TiIrRhPt in Pmmm, No. 47 by r2SCAN -> softest optical mode frequency at q = 0 (negative if unstable) 121.5 1/cm
AuAsO₄ in I4̄, No. 82 by MACE-MPA-0 (machine-learned potential) -> softest optical mode frequency at q = 0 (negative if unstable) 152.4 1/cm
TiTaSb in I4/mmm, No. 139 by vdW-DF3-opt2 -> formation energy -0.32 eV/atom
Na₂HgSiSSe₃ in Cm, No. 8 by mBJ -> electron effective mass 0.28 mₑ